{"formula": "clean Mo(110)", "case": "reaction [C2H5O]* + Mo(cht)(CO)3 → [C2H5O]Mo(cht)(CO)2* + CO (Mo(cht)(CO)3 = tricarbonyl(cycloheptatriene)molybdenum) at a full inhibitor layer of ethanol (bound by EtOH → C2H5O* + ½ H2; 5.9 per nm²), 1.54 nm² periodic slab, gas held at 10 Pa", "xc": "transition-state theory on r2SCAN+rVV10", "remark": "not checked against measurements; a spectator ligand has slipped on or left its metal; from a constrained structure, not a true saddle; the constraint may raise the top; with estimated vibrations", "log10 of the site-normalized net reaction rate in s⁻¹ at 150 °C, with competing channels neglected": -22.4, "log10 of the site-normalized net reaction rate in s⁻¹ at 250 °C, with competing channels neglected": -18.9, "log10 of the site-normalized net reaction rate in s⁻¹ at 350 °C, with competing channels neglected": -16.6}
{"formula": "amorphous SiO2 surface bearing 4.1 OH groups per nm²", "case": "reaction O-H* + Ru(dmpd)2 → O-Ru(dmpd)* + Hdmpd (Ru(dmpd)2 = bis(2,4-dimethylpentadienyl)ruthenium) at a full inhibitor layer of acetic acid (bound by AcOH + OH* → C2H3O2* + H2O; 3.4 per nm²), 1.45 nm² periodic slab, gas held at 10 Pa", "xc": "transition-state theory on rev-vdW-DF2//r2SCAN+rVV10", "remark": "not checked against measurements; from a constrained structure, not a true saddle; one patch of a glass that a learned potential made; the slab has a lower form; with estimated vibrations", "log10 of the site-normalized net reaction rate in s⁻¹ at 150 °C, with competing channels neglected": -12.6, "log10 of the site-normalized net reaction rate in s⁻¹ at 250 °C, with competing channels neglected": -10.5, "log10 of the site-normalized net reaction rate in s⁻¹ at 350 °C, with competing channels neglected": -9.1}
{"formula": "clean Ru(0001)", "case": "reaction [C6H5N]H* + Hf(NEtMe)4 → [C6H5N]Hf(NEtMe)3* + HNEtMe (Hf(NEtMe)4 = tetrakis(ethylmethylamido)hafnium) at a full inhibitor layer of aniline (bound by aniline → C6H6N* + ½ H2; 1.9 per nm²), 1.57 nm² periodic slab, gas held at 10 Pa", "xc": "transition-state theory on rev-vdW-DF2//r2SCAN+rVV10", "remark": "not checked against measurements; with estimated vibrations", "log10 of the site-normalized net reaction rate in s⁻¹ at 150 °C, with competing channels neglected": -1.2, "log10 of the site-normalized net reaction rate in s⁻¹ at 250 °C, with competing channels neglected": -2.3, "log10 of the site-normalized net reaction rate in s⁻¹ at 350 °C, with competing channels neglected": -3.0}
{"formula": "clean W(110)", "case": "reaction Mo(NtBu)2(NMe2)2 → Mo(NtBu)(NMe2)2* + NtBu* (Mo(NtBu)2(NMe2)2 = bis(tert-butylimido)bis(dimethylamido)molybdenum) at a full inhibitor layer of butylphosphonic acid (bound by BuPO3H2 → PC4H10O3* + ½ H2; 5.4 per nm²), 1.48 nm² periodic slab, gas held at 10 Pa", "xc": "transition-state theory on rev-vdW-DF2//r2SCAN+rVV10", "remark": "not checked against measurements; a structure isn't fully relaxed; a surface atom is drawn up, over an unknown barrier; from a constrained structure, not a true saddle; its electronic state is in doubt; the final products' energy is unknown; the inhibitors move aside, over an unknown barrier; the top may be a constrained point on the way into the layer; with estimated vibrations", "log10 of the site-normalized net reaction rate in s⁻¹ at 150 °C, with competing channels neglected": -131.4, "log10 of the site-normalized net reaction rate in s⁻¹ at 250 °C, with competing channels neglected": -107.6, "log10 of the site-normalized net reaction rate in s⁻¹ at 350 °C, with competing channels neglected": -91.3}